DFT results

Task: estimate the HSE06 on r2SCAN geometries result for an O atom (bonded to 3 In and 1 Ga; 2.69 Å from the defect) at interstitial H (charge -1; as H on metal; nearest metals Ga at 1.7 Å, Zn at 1.8 Å, Zn at 2.6 Å, In at 3.0 Å and Ga at 3.1 Å) in a-InGaZnO4 (cooling rate 270 K/ps) (remark: such values missed their lab check; a learned potential made the glass; usually not the lowest form at this charge).
Answer: C_Q (e²qQ/h) of ¹⁷O 2.95 MHz